Computed values

We ran DFT (LDA) on Cu₃PS₄ (Pm) (under biaxial strain of +0.8% in the (001) plane) and found that its near-Fermi-level density of states (DOS, window half-width ≈ 0.2 eV) is 0.367 states/eV per atom, its strain energy is 1.241 meV atom⁻¹ and its ⟨σ∥⟩ (tension positive) is 1.471 GPa.
We ran DFT-PBEsol on ordered HgSe₀.₅Te₀.₅ (P3m1) and found that its minimum optical phonon frequency ω_min at the Γ point (imaginary modes negative) is 18.53 1/cm.
We ran SevenNet-0 (machine-learned potential) on NaIO₂Cl₂ (Cmcm) and found that its volume is 23.5 Å³/atom.
We ran DFT (r2SCAN) on BaSrHf₂O₆ (P4/mmm) (under biaxial strain of +1.6% in the (001) plane) and found that its volume is 14.5 Å³/atom.
We ran DFT-PBEsol on Zn6SnGe (Pmm2) and found that its near-Fermi-level density of states (DOS, window half-width ≈ 0.2 eV) is 0.323 states/eV per atom.
When MgCd₂Zn₂Te₅ (R3m) is calculated with PBE+D3(BJ), the hole effective mass mh* harmonically averaged over directions is 0.215 m_e.
We ran GFN1-xTB (tight binding) on ordered Ge₀.₁Si₀.₉ (I4̄) and found that its elastic stiffness c13 is 60.02 GPa, its elastic stiffness c33 is 126.7 GPa, its elastic stiffness c44 is 56.02 GPa, its Poisson's ratio (Voigt–Reuss–Hill average) is 0.267, its Vickers hardness (empirical model) is 6.864 GPa and its longitudinal wave velocity of the polycrystalline aggregate is 7.667 km/s.
When Pt3Cd3Ga2 (Pmm2) is calculated with SCAN, the calculated bandgap energy is 0.00 eV.